Calculated properties

According to r2SCAN meta-GGA, CuAsF₆ in No. 225 has a mean Bader basin volume (Cu) of 10.9 Å³, a mean Bader basin volume (As) of 5.7 Å³ and a mean Bader basin volume (F) of 15.0 Å³. According to r2SCAN meta-GGA, TiV4Mn5 in P4/mmm has a mean Bader basin volume (Ti) of 10.5 Å³, a mean Bader basin volume (V) of 11.4 Å³ and a mean Bader basin volume (Mn) of 15.2 Å³. At the r2SCAN meta-GGA level, ScHf₃C₄ in No. 13 shows a mean Bader basin volume (Sc) of 9.1 Å³, a mean Bader basin volume (Hf) of 11.2 Å³ and a mean Bader basin volume (C) of 14.4 Å³. At the r2SCAN+rVV10 level, Ba₃O₂ in No. 109 shows a mean Bader basin volume (Ba) of 40.9 Å³ and a mean Bader basin volume (O) of 20.8 Å³. According to r2SCAN meta-GGA, CuAg₅Ga₄ in No. 12 has a mean Bader basin volume (Cu) of 13.9 Å³, a mean Bader basin volume (Ag) of 18.6 Å³ and a mean Bader basin volume (Ga) of 15.4 Å³. According to r2SCAN meta-GGA, Sr₂Cu₇Al₁₂ in No. 147 has a mean Bader basin volume (Sr) of 17.8 Å³, a mean Bader basin volume (Cu) of 25.3 Å³ and a mean Bader basin volume (Al) of 11.6 Å³. According to r2SCAN+rVV10, AgNb₂S₄ in No. 156 has a mean Bader basin volume (Ag) of 19.5 Å³, a mean Bader basin volume (Nb) of 13.0 Å³ and a mean Bader basin volume (S) of 21.6 Å³. According to r2SCAN+rVV10, Cs2RbIrCl6 in Fm-3m has a mean Bader basin volume (Cs) of 40.2 Å³, a mean Bader basin volume (Rb) of 24.5 Å³, a mean Bader basin volume (Ir) of 14.7 Å³ and a mean Bader basin volume (Cl) of 31.5 Å³. At the r2SCAN meta-GGA level, VCoPd₆ in No. 123 shows a mean Bader basin volume (V) of 9.9 Å³, a mean Bader basin volume (Co) of 11.3 Å³ and a mean Bader basin volume (Pd) of 15.6 Å³. According to r2SCAN+U+rVV10, CaMnI₄ in No. 12 has a mean Bader basin volume (Ca) of 14.2 Å³, a mean Bader basin volume (Mn) of 14.0 Å³ and a mean Bader basin volume (I) of 48.4 Å³. According to r2SCAN meta-GGA, ErScO₂Se in No. 11 has a mean Bader basin volume (Er) of 13.6 Å³, a mean Bader basin volume (Sc) of 9.7 Å³, a mean Bader basin volume (O) of 12.9 Å³ and a mean Bader basin volume (Se) of 34.8 Å³. At the r2SCAN meta-GGA level, SrNi₂SnSb in No. 129 shows a mean Bader basin volume (Sr) of 18.3 Å³, a mean Bader basin volume (Ni) of 16.7 Å³, a mean Bader basin volume (Sn) of 23.7 Å³ and a mean Bader basin volume (Sb) of 26.9 Å³. According to r2SCAN+rVV10, KInSiSe₂S in No. 12 has a mean Bader basin volume (K) of 22.1 Å³, a mean Bader basin volume (In) of 29.7 Å³, a mean Bader basin volume (Si) of 7.2 Å³, a mean Bader basin volume (Se) of 38.3 Å³ and a mean Bader basin volume (S) of 32.0 Å³. According to r2SCAN meta-GGA, PbFCl-type EuBrF in No. 129 has a mean Bader basin volume (Eu) of 18.9 Å³, a mean Bader basin volume (Br) of 32.6 Å³ and a mean Bader basin volume (F) of 13.1 Å³. According to r2SCAN meta-GGA, Ni₈Zn₂In in No. 12 has a mean Bader basin volume (Ni) of 11.5 Å³, a mean Bader basin volume (Zn) of 10.9 Å³ and a mean Bader basin volume (In) of 14.0 Å³. According to r2SCAN meta-GGA, Ti3Bi in Cmcm has a mean Bader basin volume (Ti) of 14.9 Å³ and a mean Bader basin volume (Bi) of 30.5 Å³. According to r2SCAN meta-GGA, Ti₂Co in No. 227 has a mean Bader basin volume (Ti) of 12.2 Å³ and a mean Bader basin volume (Co) of 19.4 Å³. According to r2SCAN meta-GGA, Y₂Cu₂Au in No. 12 has a mean Bader basin volume (Y) of 16.8 Å³, a mean Bader basin volume (Cu) of 21.3 Å³ and a mean Bader basin volume (Au) of 26.9 Å³. At the r2SCAN meta-GGA level, Y2NiZnC in P4/mmm shows a mean Bader basin volume (Y) of 16.1 Å³, a mean Bader basin volume (Ni) of 17.4 Å³, a mean Bader basin volume (Zn) of 27.3 Å³ and a mean Bader basin volume (C) of 13.7 Å³. According to r2SCAN meta-GGA, K₂RuO₃ in No. 176 has a mean Bader basin volume (K) of 21.3 Å³, a mean Bader basin volume (Ru) of 23.9 Å³ and a mean Bader basin volume (O) of 20.1 Å³. According to r2SCAN meta-GGA, Mg₂Ir₃Ge₂ in No. 166 has a mean Bader basin volume (Mg) of 5.9 Å³, a mean Bader basin volume (Ir) of 23.3 Å³ and a mean Bader basin volume (Ge) of 14.6 Å³. At the r2SCAN+rVV10 level, RaS in Fm-3m shows a mean Bader basin volume (Ra) of 32.5 Å³ and a mean Bader basin volume (S) of 38.9 Å³. At the r2SCAN+rVV10 level, C₇H₉BO₃ in No. 14 shows a mean Bader basin volume (C) of 10.3 Å³, a mean Bader basin volume (H) of 5.0 Å³, a mean Bader basin volume (B) of 2.1 Å³ and a mean Bader basin volume (O) of 16.3 Å³. According to r2SCAN meta-GGA, Ba₃Mg₃Zn₈ in No. 71 has a mean Bader basin volume (Ba) of 27.3 Å³, a mean Bader basin volume (Mg) of 14.1 Å³ and a mean Bader basin volume (Zn) of 26.1 Å³. According to r2SCAN meta-GGA, Ta₃PtN in No. 11 has a mean Bader basin volume (Ta) of 14.3 Å³, a mean Bader basin volume (Pt) of 20.2 Å³ and a mean Bader basin volume (N) of 9.7 Å³. According to r2SCAN meta-GGA, Y₃RhIn₂Al₃ in No. 189 has a mean Bader basin volume (Y) of 16.6 Å³, a mean Bader basin volume (Rh) of 31.9 Å³, a mean Bader basin volume (In) of 33.3 Å³ and a mean Bader basin volume (Al) of 15.9 Å³. According to r2SCAN+rVV10, AgBi₅Te₈ in No. 216 has a mean Bader basin volume (Ag) of 27.1 Å³, a mean Bader basin volume (Bi) of 28.4 Å³ and a mean Bader basin volume (Te) of 44.5 Å³. At the r2SCAN meta-GGA level, Ba₃Mn₃N₅ in No. 2 shows a mean Bader basin volume (Ba) of 25.3 Å³, a mean Bader basin volume (Mn) of 11.2 Å³ and a mean Bader basin volume (N) of 15.6 Å³. At the r2SCAN meta-GGA level, Y₃Rh₄Sn₄ in No. 71 shows a mean Bader basin volume (Y) of 16.2 Å³, a mean Bader basin volume (Rh) of 23.2 Å³ and a mean Bader basin volume (Sn) of 23.8 Å³. At the r2SCAN+U level, NiU2O6 in P321 shows a mean Bader basin volume (Ni) of 8.8 Å³, a mean Bader basin volume (U) of 15.4 Å³ and a mean Bader basin volume (O) of 13.3 Å³. According to r2SCAN meta-GGA, Zr₃Mn₈Zn in No. 156 has a mean Bader basin volume (Zr) of 15.8 Å³, a mean Bader basin volume (Mn) of 15.9 Å³ and a mean Bader basin volume (Zn) of 16.9 Å³. According to r2SCAN meta-GGA, BaLa₂Ni₄Ga₂ in No. 12 has a mean Bader basin volume (Ba) of 26.3 Å³, a mean Bader basin volume (La) of 23.9 Å³, a mean Bader basin volume (Ni) of 17.6 Å³ and a mean Bader basin volume (Ga) of 19.8 Å³.